Computed values

Ag2SnSbTe4 in P2/m, Mn atom occupying a Sb lattice site, 1 in 4 / hybrid DFT (HSE06) / total spin magnetic moment of the cell 4.412 Bohr magnetons / maximum site-projected spin moment 4.642 Bohr magnetons
CsLiSnCl6 in P312, (11-20) surface, 9.8 Å film / DFT (PBEsol) / CBM depth below vacuum 5.1 eV